Calculated properties

## triclinic Mo5Cu4O17 in P-1, triclinic, (001) facet, top layer Cu, then O, a half layer of O and O, from the bulk band edges
HSE results
electron affinity: 4.8 eV

## trigonal Hf2N2S in P-3m1, trigonal, (10-10) facet, top layer a half layer of S, then HfN, from the bulk band edges
HSE results
electron affinity: 4.4 eV

## NaCl-type BaO, (100) facet, top layer BaO, then BaO, from the bulk band edges
r²SCAN results
electron affinity: 0.7 eV
measured: BaO (Fm-3m): electron affinity 1.3 eV

## tetragonal Sn2Sr3O7 in I4/mmm, tetragonal, (110) facet, top layer a half layer of O, then Sr3Sn2O3, from the bulk band edges
HSE results
electron affinity: 3.2 eV

## monoclinic CrRbI3 in C2/c, monoclinic, (001) facet, top layer Rb, then 2 I, from the bulk band edges
r²SCAN+U+rVV10 results
electron affinity: 3.7 eV

## K2PbO2 in P-1, (001) surface, ending in K over Pb, from the bulk band edges
HSE results
electron affinity: 0.6 eV

## MgZnS2 in P-4m2, (100) surface, ending in ZnS over MgS, from the bulk band edges
r²SCAN results
electron affinity: 3.6 eV

## tetragonal Al4C2SeS in I-4, tetragonal, (101) facet, top layer a half layer of Se, then Al, from the bulk band edges
r²SCAN results
electron affinity: 4.3 eV

## hexagonal Ta4SrO11 in P6322, hexagonal, (10-10) facet, top layer 2 O, then 2 O and 2 Ta, from the bulk band edges
r²SCAN results
electron affinity: 3.0 eV

## monoclinic Bi2Si2O7 in C2/m, monoclinic, (001) facet, top layer a half layer of Bi, then 3 O, from the bulk band edges
r²SCAN results
electron affinity: 1.2 eV

## CaZn3(CO3)4 in R32, (11-23) surface, ending in O (out of 3 O) over half a plane of Zn, C, 2 O, half a plane of O, O, ZnC (out of ZnC2), 3 O, half a plane of O and C, from the bulk band edges
HSE results
electron affinity: 2.0 eV

## tetragonal ordered Hg0.25Cd0.75Te in I-42m, tetragonal, (110) facet, top layer HgCdTe2, then Cd2Te2, from the bulk band edges
HSE results
electron affinity: 4.5 eV

## rhombohedral HfS2 in R-3m, rhombohedral, (0001) facet, top layer S, then Hf, S and S, from the bulk band edges
HSE results
electron affinity: 5.1 eV

## rhombohedral IrLaBa3O6 in R-3c, rhombohedral, (01-12) facet, top layer a half layer of BaLa, then O, from the bulk band edges
HSE results
remark: The ionisation energy lies outside the usual range, so it may be wrong
electron affinity: -1.4 eV

## Na2Mn(NH2)4 in P21/c, (100) surface, ending in 2 H over half a plane of H, half a plane of N, N, half a plane of H and NaMn, from the bulk band edges
HSE results
electron affinity: 1.8 eV

## AlCl3 in C2/m, (001) surface, ending in 3 Cl over 2 Al, from the bulk band edges
r²SCAN+rVV10 results
electron affinity: 2.3 eV

## monoclinic BiLa3O3 in C2/m, monoclinic, (010) facet, top layer BiLa3O3, then BiLa3O3, from the bulk band edges
r²SCAN results
electron affinity: 1.7 eV

## monoclinic GdO2 in C2/m, monoclinic, (001) facet, top layer O, then Gd, from the bulk band edges
r²SCAN results
electron affinity: 1.8 eV

## C14H12CdN8S2 in P-1, (010) surface, ending in H over H and C, from the bulk band edges
HSE results
electron affinity: 3.4 eV

## orthorhombic Ba5Si2N6 in P212121, orthorhombic, (010) facet, top layer Ba, then Ba, N and N, from the bulk band edges
r²SCAN results
remark: The ionisation energy lies outside the usual range, so it may be wrong
electron affinity: -0.3 eV

## orthorhombic Sn2Mg3O7 in Cmc21, orthorhombic, (110) facet, top layer O, then Sn, from the bulk band edges
HSE results
electron affinity: 3.9 eV

## CuGaSeS in Cc, (11-1) surface, ending in Cu over S and Cu, from the bulk band edges
HSE results
electron affinity: 3.9 eV

## orthorhombic Cu2SrS2 in Pnma, orthorhombic, (210) facet, top layer Cu, then Cu and Sr, from the bulk band edges
r²SCAN results
electron affinity: 2.8 eV

## triclinic CuLu3O6 in P-1, triclinic, (012) facet, top layer O, then O and LuO, from the bulk band edges
HSE results
electron affinity: 5.4 eV